{"compound": "TiB2", "space_group": "P6/mmm", "system": "dissolved Ca, rich limits set by the pure elements or spontaneous vacancies, ignoring other compounds", "method": "optB86b-vdW on r2SCAN geometries", "remark": "the same calculation in r2SCAN missed its lab check; may not be converged with the cell's size; this route is in doubt", "Q (V_Ti mechanism, equilibrium, Ti-rich, from the most stable site) [eV]": 11.26, "B-rich equilibrium activation enthalpy of diffusion via V_Ti, with its most stable site as the zero of energy [eV]": 7.97}
{"compound": "Ti₅Si₃ (pentatitanium trisilicide)", "space_group": "P6₃/mcm, No. 193", "system": "Os dissolved, chemical potentials bounded by the elemental phases or spontaneous vacancy formation, competing compounds not considered", "method": "RPBE on r2SCAN geometries", "remark": "the same calculation in r2SCAN missed its lab check", "Q (V_Ti mechanism, equilibrium, Ti-rich, from the most stable site) [eV]": 6.04, "Si-rich equilibrium activation enthalpy of diffusion via V_Ti, with its most stable site as the zero of energy [eV]": 4.32}
{"compound": "TiC (titanium monocarbide)", "space_group": "Fm3̄m, No. 225", "system": "K dissolved, chemical potentials bounded by the elemental phases or spontaneous vacancy formation, competing compounds not considered", "method": "r2SCAN meta-GGA", "remark": "this method missed its lab check; this route is in doubt", "Q (V_Ti mechanism, equilibrium, Ti-rich, from the most stable site) [eV]": 5.46, "C-rich equilibrium activation enthalpy of diffusion via V_Ti, with its most stable site as the zero of energy [eV]": 4.66}
{"compound": "TiSi (titanium monosilicide)", "space_group": "Pnma, No. 62", "system": "Fe dissolved, chemical potentials bounded by the elemental phases or spontaneous vacancy formation, competing compounds not considered", "method": "r2SCAN meta-GGA", "remark": "this method missed its lab check", "Q (V_Ti mechanism, equilibrium, Ti-rich, from the most stable site) [eV]": 8.50, "Si-rich equilibrium activation enthalpy of diffusion via V_Ti, with its most stable site as the zero of energy [eV]": 4.69}
{"compound": "RuTi", "space_group": "Pm-3m", "system": "dissolved Re, rich limits set by the pure elements or spontaneous vacancies, ignoring other compounds", "method": "PBEsol on r2SCAN geometries", "remark": "the same calculation in r2SCAN missed its lab check; may not be converged with the cell's size; this route is in doubt", "Ru-rich equilibrium activation enthalpy of diffusion via V_Ti, with its most stable site as the zero of energy [eV]": 6.10, "Q (V_Ti mechanism, equilibrium, Ti-rich, from the most stable site) [eV]": 10.63}